First-principles data

InO (space group I4/mmm)
functional: r²SCAN
V$_{zz}$(In): -11.1 ×10²¹ V/m²
EFG asymmetry parameter η at the In site: 0.00
modulus of the indium nuclear quadrupole coupling e²Qq/h: 208 MHz
highest pure quadrupole resonance frequency of indium: 34.6 MHz
V$_{zz}$(O): -0.32 ×10²¹ V/m²
EFG asymmetry parameter η at the O site: 0.00

Ca$_{3}$F$_{7}$ (space group C2/m)
functional: r²SCAN
calculated direct-gap volume deformation potential a$_{V}$: 3.87 eV
d ln M/d ln V: 0.14
bulk modulus: 55.0 GPa